Calculated properties

RPBE on rescaled rev-vdW-DF2 geometries predicts that Ti_Sc in Al3Sc(111) (Al/Sc-terminated, site depth 2.6 Å) (remark: the same calculation in rev-vdW-DF2 missed its lab check on pure metals) has a substitution energy (Ti taken from solid Ti, Sc returned to solid Sc) of 0.20 eV and a segregation energy (from the like site 4.9 Å deep, negative if this site is favored) of -0.05 eV.